Calculated properties

We ran DFT-HSE06 on chalcopyrite MgGeP$_{2}$ and found that its theoretical least direct gap is 2.07 eV and its theoretical band gap with spin-orbit coupling is 2.07 eV. When MgGeP2 (sphalerite, F-43m) is measured, the band gap is 2.0 eV.
When GaAuZn$_{2}$Te$_{4}$ (space group I-42m) is calculated with DFT-HSE06, the theoretical least direct gap is 1.32 eV.
When brookite TiO$_{2}$ is calculated with HSE06+D3, the theoretical least direct gap is 3.90 eV, the density is 4.25 g/cm³ and the energy above competing phases is -139 meV/atom. In experiments on it, the band gap is 3.2 eV (brookite) and the density is 4.13 g/cm³ (brookite, specific gravity).
When BeP$_{2}$N$_{4}$ (space group P2$_{1}$/m) is calculated with DFT-HSE06, the theoretical least direct gap is 4.38 eV.